Task: estimate the GGA-PBEsol result for the band of the N-C stretch of CH2 bonded to C and N (mixed with the N-C stretch of CH3 bonded to N; 2 modes per cell) at the reacting site after the step N-H* + Hf(NEtMe)4 → N-Hf(NEtMe)3* + HNEtMe on NH$_{2}$-terminated α-cristobalite SiO$_{2}$(101) (4.9 NH$_{2}$/nm²) (lateral cell size 1.6 nm²) (remark: such values missed their lab check in r2SCAN+rVV10; one of several forms of this termination; the product may have lower forms).
Answer: harmonic wavenumber (intensity-weighted mean) 1163 cm-1